DFT results

Sc2GeSe (R-3m) by DFT (r2SCAN) => mean linear thermal expansion (100 K) 7.2 ppm/K, mean linear thermal expansion (200 K) 10.8 ppm/K, mean linear thermal expansion (300 K) 11.8 ppm/K, mean linear thermal expansion (400 K) 12.1 ppm/K, mean linear thermal expansion (500 K) 12.3 ppm/K, mean linear thermal expansion (700 K) 12.4 ppm/K
SnGeF6 (Fm-3m) by DFT (r2SCAN) (remark: has imaginary modes) => electronic permittivity 2.33, refractive index 1.53, birefringence 0.000, reflectance below the gap 0.043, electronic polarisability 10.8 Å³ per formula unit, highest polar longitudinal frequency 640 cm-1
LaSb3O9 (Cmcm) by DFT (r2SCAN) => electronic permittivity 3.92, ionic permittivity 11.2, refractive index 1.98, birefringence 0.057, reflectance below the gap 0.108, electronic polarisability 20.3 Å³ per formula unit
TlSbP2S6 (P21, monoclinic) by r2SCAN+rVV10 (remark: without LO-TO splitting) => top optical phonon 658 cm⁻¹